Compound & Symmetry & Functional & Compression modulus [GPa] \\
\hline
ilmenite-type ZnSnO$_3$ & - & r2SCAN meta-GGA & 170 \\
Mg$_8$Ni$_7$ZnBi$_8$ & #216 & r²SCAN+rVV10 & 76 \\
Ag$_4$PbCd$_2$SnS$_8$ & #81 & r²SCAN+rVV10 & 59 \\
Ag$_6$As$_4$O$_{13}$F & #8 & r2SCAN meta-GGA & 40 \\
Pt3Ag2Au4 & Cm & r²SCAN+rVV10 & 185 \\
BeV$_2$Si$_{21}$O$_{48}$ & #5 & r²SCAN+rVV10 & 39 \\
Y$_3$InAs$_2$Te$_2$ & #156 & r2SCAN meta-GGA & 47 \\
ZnAl & P63/mmc & r2SCAN meta-GGA & 90 \\